DFT results

According to r2SCAN+rVV10 with HSE06 band edges, R-3m NaErS2(0001) on Fm-3m PbSe(111) (remark: 4f levels left out) has a valence band offset ΔE_v (positive if lower in PbSe) of -1.22 eV.
At the HSE06 + SOC level, the interface of Al0.1875Ga0.8125N with Al0.375Ga0.625N grown on Al0.25Ga0.75N(0001) shows a conduction band offset ΔE_c (positive if lower in Al0.1875Ga0.8125N) of 0.224 eV, a calculated energy gap of Al0.1875Ga0.8125N of 3.612 eV and a calculated energy gap of Al0.375Ga0.625N of 3.985 eV.
At the r2SCAN+rVV10 level, the hexagonal Co(0001)/cubic C(111) interface shows a d_min (film–substrate) of 1.98 angstrom.
According to r2SCAN+rVV10, the TaN(11-20) [P-6m2]/tetragonal Ta5Ge3(101) interface has a work of separation of 4.53 J/m², a d_min (film–substrate) of 1.98 angstrom and a contact potential difference of 0.80 eV.
According to DFT-r2SCAN, the interface between crystalline HfTi and a-ZrO2, with 7 O/nm² at the interface (remark: a learned potential made the glass) has a vacuum work function of the electrode cleaved from the insulator of 3.703 eV and a work per unit area to separate the interface without relaxation of 3.772 J/m².
At the r2SCAN+rVV10 with HSE06 band edges level, Pt(001) on top of tetragonal zirconia-structured ZrO2(101) shows an n-type SBH of 2.41 eV.
According to r2SCAN+rVV10, Pt(111) on top of β-gallia-structured Ga2O3(100) has an interfacial separation of 2.43 angstrom.
At the r2SCAN+rVV10 level, the cubic Co2MnSi(110)/monoclinic Ga2Se3(010) interface shows a d_min (film–substrate) of 2.36 angstrom and an interfacial dipole of 0.45 eV.
At the r2SCAN+rVV10 with HSE06 band edges level, trigonal GeO2(10-11) on cubic Ag2O(100) shows a valence band offset ΔE_v (positive if lower in Ag2O) of -2.90 eV and a conduction band offset ΔE_c (positive if lower in Ag2O) of 1.50 eV.
According to r2SCAN+rVV10, the tetragonal Mo5Si3(101)/cubic LaRu2(111) interface has a work of separation of 3.48 J/m², a d_min (film–substrate) of 2.40 angstrom and a contact potential difference of 1.99 eV.
At the r2SCAN+rVV10 level, CuPd(110) on top of Pd-terminated PdCoO2(0001) shows a work of separation of 4.15 J/m², an adhesion work (no more than twice the surface energy of the metal) of 3.90 J/m², a contact angle θ of 0 ° and an interfacial separation of 2.11 angstrom.
At the r2SCAN+rVV10 level, the cubic GaN(110)/cubic C(110) interface shows a d_min (film–substrate) of 1.50 angstrom.
At the DFT-HSE06 level, interstitial F at the C49-TiSi2(131)/Si(111) interface (1.3×10¹⁴ per cm²) (remark: another sort of site lies lower; a lone dopant may differ; an idealized interface; the same calculation in r2SCAN failed its lab check) shows a segregation energy relative to bulk silicon of -1.58 eV, a segregation energy referenced to the C49-TiSi2 interior (negative favours the interface) of -3.93 eV, a partition energy, bulk C49-TiSi2 minus bulk Si of 2.35 eV and a ΔΦ_Bn (doped − undoped) of -0.17 eV.
According to r2SCAN+rVV10, Al3Sc(111) on top of ZnF2(110) (remark: this method failed its lab check) has a work of separation of 0.98 J/m², an adhesion work (no more than twice the surface energy of the metal) of 0.98 J/m² and a contact angle θ of 110 °.
According to r2SCAN+rVV10, the cubic LaSb(100)/cubic NbFeSb(110) interface has a d_min (film–substrate) of 2.75 angstrom and an interfacial dipole of -0.18 eV.
According to r2SCAN+rVV10 with HSE06 band edges, P63/mcm Ti5Si3(10-10) on I41/amd In2S3(001) (remark: this method failed a lab check: a barrier's change between two metals on one substrate) has an n-type SBH of 0.05 eV and a p-type SBH of 1.89 eV.